When Ce-doped tetragonal HfO2 (P42/nmc) with 12.5% of the cation sites substituted (clamped to the polar phase's (001) plane at +2% biaxial strain, in its own lowest orientation, one quasi-random Hf28Ce4O64 cell) is calculated with DFT-PBEsol (remark: the same calculation in r2SCAN+rVV10 missed its lab check; the tetragonal cell is distorted, and is tetragonal only on average), the total energy relative to the ferroelectric orthorhombic (Pca2_1) film is -11.9 meV per formula unit.